First-principles data

r2SCAN+rVV10 with HSE06 band edges run on trigonal ThCu2P2(0001) grown on cubic Si(111) finished: barrier height for holes going from the film to the substrate = 0.541 eV, barrier height for electrons going from the substrate to the film = -0.225 eV